Simulation summary

DFT-r2SCAN run on Tl2Cu2SnS4 in Ibam, 119Sn Mössbauer spectrum finished: Sn IS vs. CaSnO3 or SnO2 = 1.47 mm/s, Mössbauer quadrupole splitting of tin = -0.38 mm/s, principal EFG component Vzz at the Sn site = 4.56 ×10²¹ V/m², asymmetry parameter η of the Sn EFG tensor = 0.14
r2SCAN+rVV10 run on SnIn2NiTe in No. 123, 119Sn Mössbauer spectrum finished: Sn IS vs. CaSnO3 or SnO2 = 2.73 mm/s, Mössbauer quadrupole splitting of tin = 4.04 mm/s, principal EFG component Vzz at the Sn site = -48.8 ×10²¹ V/m², asymmetry parameter η of the Sn EFG tensor = 0.00
DFT-r2SCAN run on Sn3PdSr3Ge2 in No. 189, 119Sn Mössbauer spectrum finished: Sn IS vs. CaSnO3 or SnO2 = 2.24 mm/s, Mössbauer quadrupole splitting of tin = 1.16 mm/s, principal EFG component Vzz at the Sn site = -13.8 ×10²¹ V/m², asymmetry parameter η of the Sn EFG tensor = 0.27
DFT-r2SCAN run on Sn2Al2Ca3 in No. 71, 119Sn Mössbauer spectrum finished: Sn IS vs. CaSnO3 or SnO2 = 1.82 mm/s, Mössbauer quadrupole splitting of tin = 0.28 mm/s, principal EFG component Vzz at the Sn site = -3.38 ×10²¹ V/m², asymmetry parameter η of the Sn EFG tensor = 0.00
r2SCAN+rVV10 run on SnNiBr6 in No. 163, 119Sn Mössbauer spectrum finished: Sn IS vs. CaSnO3 or SnO2 = 1.12 mm/s, Mössbauer quadrupole splitting of tin = -0.05 mm/s, principal EFG component Vzz at the Sn site = 0.61 ×10²¹ V/m², asymmetry parameter η of the Sn EFG tensor = 0.00
DFT-r2SCAN run on SnIrRhSc in No. 119, 119Sn Mössbauer spectrum finished: Sn IS vs. CaSnO3 or SnO2 = 1.30 mm/s, Mössbauer quadrupole splitting of tin = -0.06 mm/s, principal EFG component Vzz at the Sn site = 0.75 ×10²¹ V/m², asymmetry parameter η of the Sn EFG tensor = 0.00
DFT-r2SCAN run on Sn2Sr in No. 227, 119Sn Mössbauer spectrum finished: Sn IS vs. CaSnO3 or SnO2 = 2.45 mm/s, Mössbauer quadrupole splitting of tin = -0.91 mm/s, principal EFG component Vzz at the Sn site = 11.0 ×10²¹ V/m², asymmetry parameter η of the Sn EFG tensor = 0.00
r2SCAN+rVV10 run on NiSnF6·6H2O in No. 148, 119Sn Mössbauer spectrum finished: Sn IS vs. CaSnO3 or SnO2 = -0.28 mm/s, Mössbauer quadrupole splitting of tin = -0.01 mm/s, principal EFG component Vzz at the Sn site = 0.117 ×10²¹ V/m², asymmetry parameter η of the Sn EFG tensor = 0.00
r2SCAN+rVV10 run on TlLaSnCl6 in P-31c, 119Sn Mössbauer spectrum finished: Sn IS vs. CaSnO3 or SnO2 = 4.36 mm/s, Mössbauer quadrupole splitting of tin = -0.12 mm/s, principal EFG component Vzz at the Sn site = 1.47 ×10²¹ V/m², asymmetry parameter η of the Sn EFG tensor = 0.00
r2SCAN+rVV10 run on TiSnTe6 in C2/m, 119Sn Mössbauer spectrum finished: Sn IS vs. CaSnO3 or SnO2 = 2.62 mm/s, Mössbauer quadrupole splitting of tin = 1.42 mm/s, principal EFG component Vzz at the Sn site = -17.0 ×10²¹ V/m², asymmetry parameter η of the Sn EFG tensor = 0.19
DFT-r2SCAN run on SnSr2Ge3 in No. 62, 119Sn Mössbauer spectrum finished: Sn IS vs. CaSnO3 or SnO2 = 2.14 mm/s, Mössbauer quadrupole splitting of tin = 0.26 mm/s, principal EFG component Vzz at the Sn site = -2.75 ×10²¹ V/m², asymmetry parameter η of the Sn EFG tensor = 0.91
DFT-r2SCAN run on Sn2MnS4 in No. 65, 119Sn Mössbauer spectrum finished: Sn IS vs. CaSnO3 or SnO2 = 2.77 mm/s, Mössbauer quadrupole splitting of tin = 0.63 mm/s, principal EFG component Vzz at the Sn site = -7.57 ×10²¹ V/m², asymmetry parameter η of the Sn EFG tensor = 0.08
DFT-r2SCAN run on Rh3In2Sn in P-3m1, 119Sn Mössbauer spectrum finished: Sn IS vs. CaSnO3 or SnO2 = 1.31 mm/s, Mössbauer quadrupole splitting of tin = -0.15 mm/s, principal EFG component Vzz at the Sn site = 1.79 ×10²¹ V/m², asymmetry parameter η of the Sn EFG tensor = 0.00
DFT-r2SCAN run on BiSnAu2 in No. 6, 119Sn Mössbauer spectrum finished: Sn IS vs. CaSnO3 or SnO2 = 2.67 mm/s, Mössbauer quadrupole splitting of tin = 0.34 mm/s, principal EFG component Vzz at the Sn site = -3.67 ×10²¹ V/m², asymmetry parameter η of the Sn EFG tensor = 0.92
r2SCAN+rVV10 run on Pb5SnBr12 in C2/m, 119Sn Mössbauer spectrum finished: Sn IS vs. CaSnO3 or SnO2 = 4.27 mm/s, Mössbauer quadrupole splitting of tin = -0.19 mm/s, principal EFG component Vzz at the Sn site = 2.28 ×10²¹ V/m², asymmetry parameter η of the Sn EFG tensor = 0.00
DFT-r2SCAN run on MgNiRhSn in F-43m, 119Sn Mössbauer spectrum finished: Sn IS vs. CaSnO3 or SnO2 = 1.24 mm/s, Mössbauer quadrupole splitting of tin = 0.00 mm/s